Simulation summary

the aqueous conversion of [As(C4H2O6)(OH)3]²⁻ (octahedral, singlet, ligand bound by 2 alcohol O and 1 carboxyl O) to [As(C4H3O6)(OH)4]²⁻ (octahedral, singlet, ligand bound by 1 alcohol O and 1 carboxyl O, protonated at alcohol O), balanced by liquid water; ligand, in any protonation state: L-tartrate by ωB97M-V/SMD//B3LYP-D4 with no outer waters (remark: not checked against measurements) => standard Gibbs free energy change at 25 °C 2.5 kJ/mol
aqueous conversion of [Mo(C2H3O2)(OH)3(H2O)2] (distorted octahedral, triplet, ligand bound by 1 carboxyl O) to [MoO(C2H3O2)(OH)(H2O)3] (octahedral, singlet, ligand bound by 1 carboxyl O), balanced by liquid water; ligand, in any protonation state: acetate by ωB97M-V/SMD//B3LYP-D4 with no outer waters (remark: not checked against measurements) => standard Gibbs free energy change at 25 °C 15.2 kJ/mol
the aqueous conversion of [Zr(H3SiO4)(OH)2(H2O)3]⁺ (distorted octahedral, singlet, ligand bound by 1 O, protonated at O ×3) to [Zr(H3SiO4)(OH)2(H2O)5]⁺ (dodecahedral, singlet, ligand bound by 1 O, protonated at O ×3), balanced by liquid water; ligand, in any protonation state: silicate by PBE0-D3(BJ)/SMD//B3LYP-D4 with no outer waters (remark: not checked against measurements) => standard Gibbs free energy change at 25 °C 50.4 kJ/mol
aqueous conversion of [Cu(C2H3O2)3(H2O)2]⁻ (square pyramidal, doublet, ligand bound by 3 carboxyl O) to [Cu(C2H3O2)3]⁻ (square planar, doublet, ligand bound by 4 carboxyl O), balanced by liquid water; ligand, in any protonation state: acetate by LC-ωPBE-D3(BJ)/SMD//B3LYP-D4 with no outer waters (remark: not checked against measurements) => standard Gibbs free energy change at 25 °C -11.0 kJ/mol